First-principles data

Within transition-state theory on r2SCAN+rVV10, the reaction [CHO2]* + Mo(CO)6 → [CHO2]Mo(CO)5* + CO at a full inhibitor layer of HCOOH (bound by HCOOH → CHO2* + ½ H2; 7.2 per nm²), less one molecule per cell, on clean (110) surface of molybdenum (1.54 nm² slab cell, gas phase at 10 Pa) (remark: not checked against measurements; with estimated vibrations) is found to have a log10 of the prefactor of desorption of the gaseous product in s⁻¹ at 250 °C of 19.0.